Calculated properties

- amorphous InGaZnO4, O atom (bonded to 2 Ga and 1 Zn; 3.31 Å from the defect) at interstitial H (charge +1; as a hydroxyl; nearest metals Ga at 2.4 Å, Ga at 2.5 Å, In at 2.5 Å, In at 2.6 Å and Zn at 3.3 Å): DFT-r2SCAN (remark: not checked against measurements; a learned potential made the glass; without the cell's charged background, about 0.2 eV higher per unit of positive charge; with the core hole its sign may differ) O 1s binding energy shift without final-state effects, relative to the O average in the defect-free film 0.59 eV, defect-induced initial-state shift in the O 1s binding energy of the same atom 0.08 eV